Computed values

At the r²SCAN+rVV10 level, the etch step (*O)2SiF2 + H(g) → (*O)SiHF2 + *O• (H• breaking the Si-O back bond, from the Si side; once the site has reacted with 1 HF) on SiO2(101) (α-cristobalite) with 4.9 F nm⁻² (1.63 nm² slab cell) (remark: this method missed its lab check on barriers; semilocal DFT tends to lower or remove radicals' barriers) shows a ΔE‡ relative to the adsorbed state of 2.27 eV, an energy of the TS referenced to the separated reactants of 2.19 eV, a reverse activation energy from an intermediate of 0.50 eV and an overall barrier (largest rise from any state to a later one) of 2.27 eV.
At the rev-vdW-DF2//r²SCAN+rVV10 level, the reaction N-H* + SiHCl3 → N-SiHCl2* + HCl on a-Si3N4 with 4.3 NH2/nm² and 4.3 NH/nm² (in-plane cell area 1.16 nm²) (remark: r2SCAN+rVV10 missed its lab check on barriers; includes a surface proton's move; its edge-sharing tetrahedra may be unusually reactive; one patch of a glass that a learned potential made; the slab has a lower form) shows a ΔE‡ (from the adsorbed state) of 0.53 eV.
According to RPBE//r²SCAN+rVV10, the reaction PH3(g) → PH2* + H* (dissociative adsorption) at the two atoms of one dimer (bare Si and bare Si) on clean, fully strained Si0.25Ge0.75(001)-2×1, lattice-matched in plane to Si (strain −3.0%) (in-plane supercell area 2.36 nm²) (remark: r2SCAN+rVV10 missed its lab check on barriers; one random arrangement of the alloy) has a transition-state energy relative to the adsorbed state of 0.68 eV, an apparent barrier referenced to separated reactants of 0.10 eV and a reverse activation energy of 1.70 eV.
At the rev-vdW-DF2//r²SCAN+rVV10 level, the etch step (*Si)2(*SiCl)SiCl + Br2(g) → (*Si)2SiBrCl + *SiBrCl (Br2 breaking the Si-Si dimer bond) on (2×1)-reconstructed Si(100) surface with each dimer atom capped by a single Cl (A_cell = 1.18 nm²) (remark: r2SCAN+rVV10 missed its lab check on barriers; a lower path may exist) shows an intrinsic activation barrier (referenced to the adsorbed reactants) of 0.56 eV, a ΔE‡ measured from the separated reactants of 0.35 eV and an overall energy barrier (largest rise from any state to a later one) of 0.56 eV.
At the r²SCAN+rVV10 level, the reaction Al-O + NH3 → Al-NH2 + H-O of one molecule with one Al-O bond in Al2O3 with an amorphous structure (for one representative 1.82 Å Al–O bond, attacked Al coordinated by 5 O, leaving O by 3 Al, at 118° and 132° to the breaking bond) (remark: barely checked against measurements; a learned potential made the glass; other bonds change too; probably about 0.2 eV too low, to judge by coupled cluster on molecules; the search is unsure in glasses with a metal; includes the molecule's move from another atom, where it may react more easily; the attacked bond doesn't fully break) shows a barrier height from the molecule's lowest-energy configuration adjacent to the bond of 0.75 eV.
At the HSE06-D3(BJ)//r²SCAN+rVV10 level, the etch step *Al + *NH2 + HF(g) + H2O(g) → *Al-F + H2O(g) + NH3(g) (HF turning NH2 into NH3, with H2O as the proton's relay) on AlN(0001) with a mixed 3:1 NH2:NH3 termination covering all outermost Al atoms (A_cell = 1.00 nm²) (remark: not checked against measurements; the polar slab has an unscreened field) shows an activation barrier (from an intermediate) of 1.61 eV, a ΔE‡ measured from the separated reactants of 0.39 eV and a reverse activation energy from an intermediate of 0.45 eV.
At the optB88-vdW//r²SCAN+rVV10 level, the reaction Mo(PhEt)2 → C16H19Mo* + H* (by C-H scission; Mo(PhEt)2 = bis(ethylbenzene)molybdenum) at a full inhibitor layer of butanethiol (bound by BuSH → C4H9S* + ½ H2; 5.9 per nm²), less one molecule per cell, on bare Mo(110) (1.54 nm² cell) (remark: not checked against measurements; an unconfirmed saddle) shows a ΔE‡ (from the adsorbed state) of 1.95 eV.
According to r²SCAN+rVV10, the reaction Ge-H* + HfCl4 → Ge-Cl* + HfHCl3 on Si0.5Ge0.5(100)-(2×1), with one H on each dimer atom (1.22 nm² cell) (remark: this method missed its lab check on barriers; one random arrangement of the alloy) has a ΔE‡ (from the adsorbed state) of 1.21 eV and a transition-state energy referenced to the reactants at infinite separation of 0.70 eV.
According to ωB97M-V//r²SCAN+rVV10 with a CCSD(T) cluster correction, the reaction SiH3(g) + H* → SiH4(g) (abstraction by a radical) at a surface Si atom at a step's edge on H-terminated 4H-SiC(000-1) with bilayer steps (in-plane supercell area 2.62 nm²) (remark: r2SCAN+rVV10 missed its lab check on barriers; a barrierless path may exist) has a transition-state energy relative to the adsorbed state of 0.35 eV, an apparent barrier referenced to separated reactants of 0.14 eV, a reverse activation barrier measured from the adsorbed final state of 0.41 eV and an overall energy barrier including desorption (largest rise from any state to a later one) of 0.35 eV.
At the rev-vdW-DF2//r²SCAN+rVV10 level, the reaction O-H* + Ti(OiPr)4 → O-Ti(OiPr)3* + iPrOH (first ligand exchange) on OH-terminated amorphous HfO2 (6.7 OH/nm²) (in-plane supercell area 1.19 nm²) (remark: r2SCAN+rVV10 missed its lab check on barriers; crowded by its periodic images; one patch of a glass that a learned potential made) shows a transition-state energy relative to the adsorbed state of 0.38 eV, an apparent barrier referenced to separated reactants of -1.72 eV and a reverse activation barrier measured from the adsorbed final state of 0.20 eV.
According to RPBE//r²SCAN+rVV10, the etch step HCl(g) → Cl (on 1 Ti) + H (on 1 O) (HCl splitting its H-Cl bond, starting over Ti and O) on hydroxylated anatase TiO2(001) surface with 4.7 terminal OH per square nanometre (1.28 nm² slab cell) (remark: not checked against measurements) has a ΔE‡ relative to the adsorbed state of 0.37 eV, an energy of the TS referenced to the separated reactants of 0.44 eV, a reverse activation energy of 0.20 eV and an overall barrier (largest rise from any state to a later one) of 0.44 eV.
At the rev-vdW-DF2//r²SCAN+rVV10 level, the reaction Si(OH)(OtBu)3 → Si(OH)(OtBu)2* + OtBu* (Si(OH)(OtBu)3 = tris(tert-butoxy)(hydroxy)silane) on bare Ru(0001) surface (in-plane cell area 1.01 nm²) (remark: r2SCAN+rVV10 missed its lab check on barriers; crowded by its periodic images) shows a ΔE‡ (from the adsorbed state) of 0.48 eV and a transition-state energy referenced to the reactants at infinite separation of -0.91 eV.